r²SCAN ΔSCF on r²SCAN+rVV10 geometries gives an F atom (in F4W; bonded to W; accepting an H bond from O; one of 2 alike) of the adsorbed product of the step O-H* + O-WF5* → (O)2WF4* + HF (earlier: WF6 binds at O-H and loses F as HF) on silanol-terminated SiO$_2$ (α-cristobalite, (101) face) with 4.9 single ≡Si–OH sites per nm² (coverage 0.61 per nm²) (remark: not checked against measurements; the product may have lower forms) a ΔBE_initial(F 1s) vs. F bonded to W in WF$_6$(g) of -0.55 eV.